DFT results

Compound  Space group  System  Method  Remark  ²⁹Si isotropic hyperfine coupling constant [MHz]  Axial component b of the ²⁹Si hyperfine tensor (A∥ = a + 2b) [MHz]
diamond cubic Si  Fd-3m  Au on Si's site next to interstitial Na, charge -1, spin 1/2, about C1 symmetry, nucleus: Si with 3 Si at 2.32 to 2.40 Å, 1 Au at 2.46 Å and 1 Na at 2.76 Å, 3.85 Å from the atom with the most spin  DD-PBE0 on HSE06 geometries  rough, as it's sensitive to the k-mesh; the isotropic part lacks core polarization  -30.5  -7.83
4H-SiC  P63mc  As on Si's site next to vanadium (V, which isn't a vacancy) on Si's site, 4H polytype, charge +1, spin 1/2, on the hexagonal site of Si and the quasi-cubic site of Si, about Cs symmetry, nucleus: Si with 4 C at 1.87 to 1.89 Å, 3.11 Å from the atom with the most spin, mean of 2 alike  r2SCAN on HSE06 geometries  the isotropic part lacks core polarization  -12.4  -0.75
zircon-type HfSiO4  -  silicon–vacancy defect pair (SiHf–VO), charge -1, spin 1/2, about C1 symmetry, nucleus: Si with 3 O at 1.74 to 1.76 Å, part of the defect and with the most spin  HSE06  the isotropic part lacks core polarization  -2406  -49.4
β-Si3N4  -  substitutional technetium on the silicon site (TcSi), charge 0, spin 1/2, about Cs symmetry, nucleus: Si with 4 N at 1.71 to 1.75 Å, 3.01 Å from the atom with the most spin, mean of 2 alike  r2SCAN on HSE06 geometries  the isotropic part lacks core polarization  2.46  -0.72
zinc-blende Si0.5Ge0.5  -  substitutional gold on the silicon site (AuSi), an ordered alloy, charge +1, spin 1, about C1 symmetry, nucleus: Si with 4 Ge at 2.38 to 2.40 Å, 3.99 Å from the atom with the most spin  PBEsol on HSE06 geometries  the ground state is unsure; the isotropic part lacks core polarization  -4.98  -1.97
Si2N2O  Cmc21  B on Si's site next to N on O's site, charge +1, spin 1/2, about C1 symmetry, nucleus: Si with 1 O at 1.60 Å and 3 N at 1.70 to 1.81 Å, 2.68 Å from the atom with the most spin  PBEsol on HSE06 geometries  the isotropic part lacks core polarization  -46.3  -5.02
α-quartz SiO2  -  tin–tin defect pair (SnSi–SnSi), charge -1, spin 1/2, about C1 symmetry, nucleus: Si with 4 O at 1.59 to 1.62 Å, 4.89 Å from the atom with the most spin  PBEsol on HSE06 geometries  a lower, rearranged state exists; the isotropic part lacks core polarization  -25.8  -1.42